First-principles data

O vacancy with Mg in place of Hf beside it near the interface of amorphous HfO2 on amorphous In2O3, distance from interface 1 into the amorphous In2O3: 0.6 Å by TASK (remark: one site in one model; a metastable level in HSE06; the glass itself may hold the carrier; the same calculation in HSE06 missed its lab check) -> E(-1/-2) − E_V, with E_V of amorphous In2O3 1.62 eV